Simulation summary

We ran HISS on self-trapped holes (a peroxide at charge +2) in amorphous In-Ga oxide (In:Ga = 2:1) (remark: a learned potential made the glass; not checked against measurements, and a related check on crystals missed) and found that its standard deviation over sites at the top of the valence band of the transition level (+2/0) is 0.11 eV and its standard deviation over sites at the top of the valence band of the transition level above valence band (+2/0) is 0.06 eV. We ran DD-PBE0 on a +2 charged peroxide defect (self-trapped holes) in amorphous indium gallium zinc oxide (In:Ga:Zn = 3:1:1) (remark: a learned potential made the glass; not checked against measurements, and a related check on crystals missed) and found that its standard deviation over sites at the top of the valence band of the transition level (+2/0) is 0.16 eV and its standard deviation over sites at the top of the valence band of the transition level above valence band (+2/0) is 0.12 eV. When self-trapped holes (a peroxide at charge +2) in amorphous In-Ga-Zn oxide (In:Ga:Zn = 2:1:2) is calculated with DD-PBE0 (remark: a learned potential made the glass; not checked against measurements, and a related check on crystals missed), the standard deviation over sites at the top of the valence band of the transition level (+2/0) is 0.27 eV and the standard deviation over sites at the top of the valence band of the transition level above valence band (+2/0) is 0.29 eV. When a peroxide center from intrinsic hole trapping (q = +2) in InGaZnO4 quenched to the amorphous state at 3 K/ps is calculated with HISS (remark: a learned potential made the glass; not checked against measurements, and a related check on crystals missed), the standard deviation over sites at the top of the valence band of the transition level (+2/0) is 0.18 eV and the standard deviation over sites at the top of the valence band of the transition level above valence band (+2/0) is 0.16 eV.